First-principles data

* Ca2Zn3Al [Cm]: DFT-r2SCAN crystallographic density Dx 3.971 g/cc, average nearest-neighbor distance ⟨dNN⟩ 2.769 Å, lattice constant a 10.52 Å, unit-cell edge length b 4.491 Å, c-axis lattice parameter 7.336 Å, β (conventional cell) 132.9 °
* Al4TeSeS2Br4 [P1]: HSE06+D3 crystallographic density Dx 3.192 g/cc, average nearest-neighbor distance ⟨dNN⟩ 2.303 Å, lattice constant a 7.689 Å, unit-cell edge length b 7.602 Å, c-axis lattice parameter 8.057 Å, mean Se–neighbor distance (3 nearest neighbors) 2.447 Å
* ZrSr2O3F2 [P4/nmm]: DFT-r2SCAN crystallographic density Dx 4.689 g/cc, average nearest-neighbor distance ⟨dNN⟩ 2.225 Å, lattice constant a 3.912 Å, c-axis lattice parameter 16.31 Å, Zr-site bond length averaged over the 5 nearest neighbours 2.034 Å
* HfY2LaO [P4/mmm]: DFT-r2SCAN crystallographic density Dx 7.198 g/cc, average nearest-neighbor distance ⟨dNN⟩ 2.616 Å, lattice constant a 4.737 Å, c-axis lattice parameter 5.256 Å, Hf-site bond length averaged over the 12 nearest neighbours 3.475 Å
* Cd2Mg2SSe2Te [Amm2]: DFT-PBEsol crystallographic density Dx 4.425 g/cc, average nearest-neighbor distance ⟨dNN⟩ 2.560 Å, lattice constant a 4.280 Å, unit-cell edge length b 8.591 Å, c-axis lattice parameter 12.06 Å, Mg-site bond length averaged over the 4 nearest neighbours 2.600 Å
* InPdRuLi [F-43m]: DFT-r2SCAN crystallographic density Dx 9.040 g/cc, average nearest-neighbor distance ⟨dNN⟩ 2.698 Å, lattice constant a 6.231 Å, Li-site bond length averaged over the 8 nearest neighbours 2.698 Å
* Hg2CdS3 [Imm2]: DFT-r2SCAN crystallographic density Dx 6.537 g/cc, average nearest-neighbor distance ⟨dNN⟩ 2.551 Å, lattice constant a 4.185 Å, unit-cell edge length b 12.54 Å, c-axis lattice parameter 5.903 Å, Cd-site bond length averaged over the 4 nearest neighbours 2.545 Å
* TlK2AsBr6 [R3]: DFT-r2SCAN crystallographic density Dx 3.827 g/cc, average nearest-neighbor distance ⟨dNN⟩ 2.848 Å, lattice constant a 7.933 Å, c-axis lattice parameter 19.99 Å, average distance from the Br site to its first coordination shell 2.670 Å
* K2CrOCl5 [Cm]: DFT-HSE06 crystallographic density Dx 2.134 g/cc, average nearest-neighbor distance ⟨dNN⟩ 2.322 Å, lattice constant a 7.587 Å, unit-cell edge length b 12.88 Å, c-axis lattice parameter 5.996 Å, β (conventional cell) 120.8 °
* SnTlCsF6 [P312]: DFT-r2SCAN crystallographic density Dx 4.497 g/cc, average nearest-neighbor distance ⟨dNN⟩ 2.183 Å, lattice constant a 6.580 Å, Sn-site bond length averaged over the 6 nearest neighbours 1.980 Å
* AuPtSr2 [Amm2]: DFT-r2SCAN crystallographic density Dx 8.476 g/cc, average nearest-neighbor distance ⟨dNN⟩ 3.035 Å, lattice constant a 4.571 Å, unit-cell edge length b 4.267 Å, c-axis lattice parameter 11.40 Å, Sr-site bond length averaged over the 7 nearest neighbours 3.227 Å
* CSi11 [P3m1]: DFT-r2SCAN crystallographic density Dx 2.399 g/cc, average nearest-neighbor distance ⟨dNN⟩ 2.238 Å, lattice constant a 3.718 Å, c-axis lattice parameter 18.56 Å, C-site bond length averaged over the 4 nearest neighbours 2.148 Å
* W3ZrO8 [P1]: DFT-r2SCAN crystallographic density Dx 10.10 g/cc, average nearest-neighbor distance ⟨dNN⟩ 2.027 Å, lattice constant a 4.741 Å, unit-cell edge length b 4.963 Å, c-axis lattice parameter 5.548 Å, mean Zr–neighbor distance (7 nearest neighbors) 2.145 Å
* In2Ge2ScGaSe6 [C2]: DFT-r2SCAN crystallographic density Dx 5.494 g/cc, average nearest-neighbor distance ⟨dNN⟩ 2.707 Å, lattice constant a 7.193 Å, unit-cell edge length b 12.26 Å, c-axis lattice parameter 6.929 Å, β (conventional cell) 107.6 °
* Co7In [Fm-3m]: DFT-r2SCAN crystallographic density Dx 9.065 g/cc, average nearest-neighbor distance ⟨dNN⟩ 2.575 Å, lattice constant a 7.284 Å, Co-site bond length averaged over the 12 nearest neighbours 2.575 Å
* LuBa2O3F [P4/nmm]: DFT-r2SCAN crystallographic density Dx 6.827 g/cc, average nearest-neighbor distance ⟨dNN⟩ 2.331 Å, lattice constant a 4.289 Å, c-axis lattice parameter 13.66 Å, Lu-site bond length averaged over the 5 nearest neighbours 2.157 Å
* IrMoZrHf [P4mm]: DFT-r2SCAN crystallographic density Dx 12.93 g/cc, average nearest-neighbor distance ⟨dNN⟩ 2.848 Å, lattice constant a 3.295 Å, c-axis lattice parameter 6.598 Å, Ir-site bond length averaged over the 8 nearest neighbours 2.856 Å
* NbLaMg2O6 [I4/m]: DFT-HSE06 crystallographic density Dx 4.548 g/cc, average nearest-neighbor distance ⟨dNN⟩ 2.072 Å, lattice constant a 5.795 Å, c-axis lattice parameter 8.185 Å, Mg-site bond length averaged over the 8 nearest neighbours 2.651 Å
* Ra2ScBiO6 [Fm-3m]: DFT-PBEsol crystallographic density Dx 8.877 g/cc, average nearest-neighbor distance ⟨dNN⟩ 2.280 Å, lattice constant a 8.435 Å, Sc-site bond length averaged over the 6 nearest neighbours 2.103 Å
* Mg3Pt3Ge [R-3m]: DFT-r2SCAN crystallographic density Dx 10.13 g/cc, average nearest-neighbor distance ⟨dNN⟩ 2.667 Å, lattice constant a 8.670 Å, c-axis lattice parameter 5.522 Å, Pt-site bond length averaged over the 12 nearest neighbours 2.829 Å
* ZnCuAuZr [F-43m]: DFT-r2SCAN crystallographic density Dx 10.61 g/cc, average nearest-neighbor distance ⟨dNN⟩ 2.767 Å, lattice constant a 6.391 Å, Zr-site bond length averaged over the 8 nearest neighbours 2.767 Å
* TaScC2 [R3m]: DFT-PBEsol crystallographic density Dx 8.732 g/cc, average nearest-neighbor distance ⟨dNN⟩ 2.211 Å, lattice constant a 3.145 Å, c-axis lattice parameter 16.64 Å, C-site bond length averaged over the 6 nearest neighbours 2.289 Å
* Ni3Ga [Pm-3m]: DFT-r2SCAN crystallographic density Dx 9.208 g/cc, average nearest-neighbor distance ⟨dNN⟩ 2.503 Å, lattice constant a 3.539 Å, Ga-site bond length averaged over the 12 nearest neighbours 2.503 Å; vs experiment: a = 3.585 Å (AuCu3 type)
* AlGa7 [P-6m2]: DFT-PBEsol crystallographic density Dx 6.082 g/cc, average nearest-neighbor distance ⟨dNN⟩ 2.897 Å, lattice constant a 5.808 Å, c-axis lattice parameter 4.814 Å, Ga-site bond length averaged over the 12 nearest neighbours 2.919 Å